Formula	System	Method	Remark	Result
free-standing (111) slab of monoclinic (P21/c) HfO2 with 5 cation layers	-3% in-plane biaxial strain, unpassivated	r2SCAN+rVV10	not checked against measurements	layer-averaged cation Bader charge (cation layer 1 from the surface, mean of top and bottom) 2.62 e; layer-averaged cation Bader charge (cation layer 2 from the surface, mean of top and bottom) 2.65 e; layer-averaged cation Bader charge (cation layer 3 from the surface, mean of top and bottom) 2.65 e
a free-standing (101) film of 12 cation layers cut from polar orthorhombic (Pca21) ZrO2	polar axis c, with 1 × (F⁻ added on the positive face and O replaced by F on the negative face) per 37 Å² cell	r2SCAN+rVV10	not checked against measurements	avg. cation Bader charge, cation layer no. 1 from positive polar face 2.63 e; avg. cation Bader charge, cation layer no. 2 from positive polar face 2.67 e; avg. cation Bader charge, cation layer no. 3 from positive polar face 2.68 e; avg. cation Bader charge, cation layer no. 4 from positive polar face 2.68 e; avg. cation Bader charge, cation layer no. 5 from positive polar face 2.68 e; avg. cation Bader charge, cation layer no. 6 from positive polar face 2.68 e
free-standing β-Ga2O3 (-201) slab (C2/m phase) with 6 cation layers	indexed on a 12.2 × 3.0 × 5.8 Å cell, 2×1 cell, with 1 × (O replaced by 2 F) on each face per 45 Å² cell	r2SCAN+rVV10	not checked against measurements	layer-averaged cation Bader charge (cation layer 1 from the surface, mean of top and bottom) 1.97 e; layer-averaged cation Bader charge (cation layer 2 from the surface, mean of top and bottom) 1.95 e; layer-averaged cation Bader charge (cation layer 3 from the surface, mean of top and bottom) 1.95 e
substrate-free Hf0.5Zr0.5O2 film with a thickness of 2 cation layers, cut parallel to the (010) plane of the polar Pca21 crystal	2 H2O adsorbed for every 27 Å² of each face, alternately stacked Hf and Zr planes, polar direction parallel to c	r2SCAN+rVV10	not checked against measurements	layer-averaged cation Bader charge (cation layer 1 from the surface, mean of top and bottom) 2.68 e
a free-standing (0001) film of 8 cation layers cut from α (corundum, R-3c) Al2O3	indexed on a 4.8 × 4.8 × 13.0 Å cell, with 2 H2O taken up on each face per 20 Å² cell	r2SCAN+rVV10	not checked against measurements	layer-averaged cation Bader charge (cation layer 1 from the surface, mean of top and bottom) 2.50 e; layer-averaged cation Bader charge (cation layer 2 from the surface, mean of top and bottom) 2.52 e; layer-averaged cation Bader charge (cation layer 3 from the surface, mean of top and bottom) 2.52 e; layer-averaged cation Bader charge (cation layer 4 from the surface, mean of top and bottom) 2.52 e
unsupported (001) thin film of brookite-phase TiO2 with 6 cation layers	orientation given for a 9.2 × 5.4 × 5.1 Å bulk cell, each surface carrying 1 adsorbed H2O per 50 Å²	r2SCAN+rVV10	not checked against measurements	layer-averaged cation Bader charge (cation layer 1 from the surface, mean of top and bottom) 2.30 e; layer-averaged cation Bader charge (cation layer 2 from the surface, mean of top and bottom) 2.34 e; layer-averaged cation Bader charge (cation layer 3 from the surface, mean of top and bottom) 2.35 e
freestanding GaN thin film with (11-20) orientation and 10 cation layers derived from the wurtzite structure (P63mc)	after in-plane lattice relaxation, areas referred to the as-cut slab, bare surfaces	r2SCAN+rVV10	not checked against measurements	layer-averaged cation Bader charge (cation layer 1 from the surface, mean of top and bottom) 1.52 e; layer-averaged cation Bader charge (cation layer 2 from the surface, mean of top and bottom) 1.62 e; layer-averaged cation Bader charge (cation layer 3 from the surface, mean of top and bottom) 1.61 e; layer-averaged cation Bader charge (cation layer 4 from the surface, mean of top and bottom) 1.62 e; layer-averaged cation Bader charge (cation layer 5 from the surface, mean of top and bottom) 1.62 e